First-principles data

Compound	Symmetry	System	Method	Result
Li2BaSnO4	I-42m	-	DFT (r2SCAN)	ε(0) 10.6
Cs2ZnTiTe4	I-42m	-	evGW0@PBEsol	calculated bandgap energy 3.09 eV
NaO3	P21	-1% uniaxial strain along [001]	DFT-PBEsol	density of states within about 0.2 eV of the Fermi energy 1.148 states/eV per atom
BaHN	I4mm	-	DFT (r2SCAN)	lowest Γ-point phonon frequency excluding acoustic modes (imaginary reported as negative) 163.1 cm-1; average ε_∞ 4.519; directionally averaged long-wavelength refractive index 2.126; birefringence (n_e − n_o) -0.093
CdZn2S2Se	C222	+1% biaxial strain in the (001) plane	hybrid DFT (HSE06)	cell volume per atom 20.6 Å3/atom
SrV2O6	C2/m	at 6 GPa	DFT (r2SCAN)	lowest Γ-point phonon frequency excluding acoustic modes (imaginary reported as negative) 106.4 cm-1; average ε_∞ 4.869; directionally averaged long-wavelength refractive index 2.207
In2Br4ICl	Cm	-	MACE-MPA-0+D3(BJ) (machine-learned potential)	ΔH_f -1.13 eV/atom
Ba2SrIn2	P-3m1	-	MACE-MPA-0 (machine-learned potential)	bulk elastic modulus 17 GPa